Computed values

Calculations on a nanosheet of Sn2Ge2Se5S3 (isotropic in-plane strain of +1.2%) with PBEsol yield a m_e* of 0.37 m₀.

With PBEsol, we obtain for Li2HgSn in F-43m, No. 216 (remark: without LO-TO splitting) a top zone-centre optical mode of 286 1/cm.

With PBEsol, we obtain for YAl3Ga2N6 in P3m1 (-3.6% biaxial strain in the (0001) plane, other dimensions held) a ΔE vs. the undeformed cell of 48.88 meV per atom and a direction-averaged in-plane stress σ_ip (positive for tension) of -24.41 GPa.

Calculations on NiAs-type manganese selenide (ε_biax = +2% in the (0001) plane) with PBEsol yield a magnetic moment per atom of 0.0 μB per atom.

Calculations on NaLiTa2O6 in R3 with PBEsol (remark: doubtful) yield a lattice constant c of 13.70 angstrom.

With MACE-MPA-0 (machine-learned potential), we obtain for BaCaTi2O6 in P4/mmm, No. 123 (ε_biax = +1.5% in the (110) plane) an average volume per atom of 13 Å³ per atom.

With PBEsol, we obtain for ordered InP0.8Sb0.2 in R3m, No. 160 (ε_biax = -2% in the (0001) plane) a ΔE vs. the undeformed cell of 8.661 meV per atom and a direction-averaged in-plane stress σ_ip (positive for tension) of -2.604 GPa.

Calculations on Ca6PAsCl6 in P4/mmm, No. 123 with PBE yield a hole effective mass m_h* harmonically averaged over directions of 0.436 m₀, a VRH shear modulus G of 26.08 GPa, a Hill-averaged Young's modulus of 63.97 GPa, an elastic constant C11 of 89.25 GPa and an elastic constant C12 of 13.85 GPa.

With PBEsol, we obtain for rocksalt scandium bismuthide a DOS within ~0.2 eV of E_F of 0.202 states/eV per atom and a mean Fermi speed of 6.048 10⁵ m/s.

Calculations on Ga4Te2SeS in P3m1, No. 156 with PBE+D3(BJ) (remark: doubtful) yield a volumetric mass density of 5.057 g/cm3.

With PBEsol, we obtain for PtNiSi in P6_3/mmc, No. 194 (pressure: 7.5 GPa) an average volume per atom of 12 Å³ per atom.

With SevenNet-l3i5 (machine-learned potential), we obtain for GaAlNP in Pmc2_1, No. 26 (ε_biax = +1.5% in the (001) plane) an average volume per atom of 16 Å³ per atom.

With PBE, we obtain for Ca2RuSnO6 in P4/mmm, No. 123 (at the lattice parameters of Pb2RuSnO6) a DOS within ~0.2 eV of E_F of 0.279 states/eV per atom.

With PBEsol, we obtain for a nanosheet of Sb6STe8 (isotropic in-plane strain of +2.4%) a calculated minimum direct band gap of 0.634 eV.

With r²SCAN, we obtain for In2Ga3P2As3 in Imm2 (at 2 GPa) a m_e* of 0.08 m₀.

Calculations on BaCdC2O6 in R-3m, No. 166 with MACE-MPA-0 (machine-learned potential) yield a lowest optical phonon frequency at Γ (imaginary shown as negative) of -106.0 1/cm.

Calculations on NaHHf2O5 in Cm, No. 8 with r2SCAN+D3(BJ) yield an average volume per atom of 13 Å³ per atom.

With PBE, we obtain for RuFeGa2 in P4/mmm, No. 123 (pressure: 6 GPa) an average volume per atom of 13 Å³ per atom.

With rSCAN, we obtain for Sr2RuNbO6 in I4/m, No. 87 (ε_biax = -1% in the (001) plane) a magnetic moment per atom of 0.1 μB per atom.

Calculations on Sc6InAlN8 in P-42m, No. 111 with r²SCAN yield a m_e* of 0.39 m₀.

With r2SCAN+D3(BJ), we obtain for HfZr2S6 in P-3m1 a hole effective mass m_h* harmonically averaged over directions of 0.788 m₀.

With PET-OMat-S (machine-learned potential), we obtain for trigonal Se in P3221 an elastic constant C44 of 10.84 GPa, a ν (Hill average) of 0.194, a polycrystalline longitudinal elastic wave velocity v_l of 1.934 km/s, a transverse wave speed c_T in a polycrystalline solid of 1.192 km/s and a Debye temperature from elastic constants of 126.2 K. As measured, Se (P3221) has a C44 of 14.9 GPa (hexagonal, single crystal, 300 K), a Poisson's ratio of 0.27 (trigonal, isotropic value calculated from elastic data), a longitudinal speed of sound of 3350 m/s, or 3.35 km/s (293 K) and a Debye temperature of 150 K (hexagonal). As measured, Se (amorphous) has a transverse speed of sound of 0.96 km/s (290 K).

With r2SCAN+rVV10, we obtain for PbSi4C3Ge2 in R3m, No. 160 (pressure: 6 GPa) an average volume per atom of 14 Å³ per atom.

Calculations on PbSrZr2O6 in Pmm2, No. 25 with MACE-MPA-0+D3(BJ) (machine-learned potential) yield an average volume per atom of 15 Å³ per atom.